Simulation summary

## bare Mo(110) versus dried amorphous SiO2, with strained, exposed Si and 1.4 free OH per nm², initial uptake of MoO2Cl2 after the inhibitor aniline (100 Pa; a layer with a one-molecule gap in each cell wherever it stays), precursor at 10 Pa
transition-state theory on r2SCAN+rVV10 (no better than guessing on published processes) results
remark: this method missed its lab check on sticking probabilities; first steps on ideal surfaces, not a film's selectivity; one patch of a glass that a learned potential made; the limits are for a further step that takes 1 s or no time; the slab has a lower form; this approach missed its lab check on selectivity; uptake on Mo(110) may be too high; uptake on dried SiO2 is rough
lower limit of log10 of the uptake rate on Mo(110) over that on dried SiO2 (250 °C): 0.0
upper limit of log10 of the uptake rate on Mo(110) over that on dried SiO2 (250 °C): 1.2